Simulation summary

GeCl2F in I4/mmm, #139; AM05; formation energy from the elements: -1.15 eV per atom
MgSb4O8 in P-1, #2, in the MgBi4O8 lattice; r²SCANh; theoretical E_gap: 2.41 eV
Al6BP7 in R3m, #160; PET-OMat-S (machine-learned potential); lowest optical phonon frequency at Γ (imaginary shown as negative): 57.13 cm^-1
Hf8NiGe3 in P422, #89; DFT (PBEsol); DOS within ~0.4 eV of E_F: 0.803 states/eV per atom
CuZrP2 in P4/nmm, at 1.5 GPa; r2SCAN meta-GGA; length of lattice vector a: 3.585 Å; c: 9.285 Å; volumetric mass density: 6.031 g/cm³; average nearest-neighbour interatomic distance: 2.509 Å; smallest first-neighbour distance of copper: 2.399 Å; largest Cu–ligand distance in the first coordination shell: 2.535 Å
AlSiO3 in P-31m, #162; DFT (PBEsol); formation energy from the elements: -2.77 eV per atom
Au2N4TeSe in P1, #1; rev-vdW-DF2; mean atomic volume: 25.3 Å3/atom
Ag2PdSn in P3m1, #156; r2SCAN meta-GGA; DOS within ~0.2 eV of E_F: 0.304 states/eV per atom
Ni8Li in I4/mmm, #139; r²SCAN+rVV10; magnetization M: 0.59 μB/atom
TaTi2C2 in P63/mmc, #194; MACE-MPA-0 (machine-learned potential); mean atomic volume: 12.8 Å3/atom
CuC2N3 in Cmcm, #63, [001]–[100] shear strain: +2.4%; r²SCAN+D3(BJ); median photon energy of the optical transitions: 5.551 eV; strain energy per atom: -0.036 meV atom⁻¹; σ_shear: 0.015 GPa
CaGe2Te3 in Immm, #71; HSE06 hybrid DFT; theoretical lowest direct bandgap: 1.247 eV; orientationally averaged effective hole mass (harmonic average): 0.121 m_e